compound & symmetry & theory & result & measured \\
\hline
orthorhombic I & - & OFR2 & compressional wave velocity v$_{p}$ 2.14 km s⁻¹; transverse sound velocity v$_{t}$ 1.27 km s⁻¹; Debye characteristic temperature 106 K & Debye temperature 109 K (calorimetric) \\
Ni2P & P-62m & BEEF-vdW & E$_{f}$ -0.44 eV atom⁻¹ & formation enthalpy -44 kcal/mol (298 K) \\